Computed values

According to PBEsol, the neutral point defect V_N (site 2 of 3) in orthorhombic Ga4N3As (Pmn21) (vs. pure elements, 32 atoms/cell) has a defect formation energy of 2.7 eV. At the MACE-MPA-0 (machine-learned potential) level, a neutral Pt vacancy (next to 4 Ni and 8 Pt) in Pt6PdNi (P4/mmm) (32-atom cell, from the pure elements) shows a defect formation energy of 1.2 eV. At the mBEEF level, the neutral point defect Vac_V in monoclinic ScVO4 (P2/c) (vs. pure elements, 48 atoms/cell) (remark: doubtful: it includes the strain energy of another functional's geometry) shows a defect formation energy of 14.9 eV. At the LAK level, the neutral point defect V_Ir in rhombohedral Y2IrNi3 (R-3m) (vs. pure elements, 24 atoms/cell) (remark: doubtful: it includes the strain energy of another functional's geometry) shows a defect formation energy of 3.2 eV. According to PET-OMat-S (machine-learned potential), a neutral Sc vacancy in ScFeGe (P4/nmm) (24-atom cell, from the pure elements) has a defect formation energy of 2.8 eV. According to HSE06, the neutral point defect H_i in rhombohedral HfNbTi3C5 (R3m) (vs. pure elements, 40 atoms/cell) (remark: doubtful: it includes the strain energy of another functional's geometry) has a defect formation energy of 0.9 eV. At the r²SCAN level, the neutral point defect Vac_V in cubic VMoMn4 (F-43m) (vs. pure elements, 24 atoms/cell) shows a defect formation energy of 3.5 eV. At the HSE06 level, a neutral Al vacancy (next to 8 Al and 4 Ti) in TiCrAl6 (P4/mmm) (32-atom cell, from the pure elements) (remark: doubtful: it includes the strain energy of another functional's geometry) shows a defect formation energy of 2.2 eV.